Simulation summary

rev-vdW-DF2 predicts that adsorbed SiH2Cl2 on Sc–Si-terminated ScSi(010) (lattice constants ordered c < a < b) (remark: this method missed its lab check; some starts fell apart, so it may be short-lived) has an energy of adsorption (negative = exothermic) of -2.33 eV and a formation energy taking HCl(g), SiH4(g) and H2(g) as reference states of -3.92 eV.

RPBE//rev-vdW-DF2 predicts that AlH2(iPr-amd) adsorbed on Al-terminated θ-CuAl2(001) (iPr-amd: N,N'-diisopropylacetamidinate) (remark: the same calculation in rev-vdW-DF2 missed its lab check) has an energy of adsorption (negative = exothermic) of 0.10 eV and a ΔE_form (ref. Al(s), CH4(g), NH3(g), H2(g)) of 8.04 eV.